Computed values

crystal	symmetry	functional	bulk modulus B [GPa]
Ni6SiTe2	I4mm, tetragonal	r2SCAN+rVV10	132
MgGe3O7	P-1	r2SCAN meta-GGA	211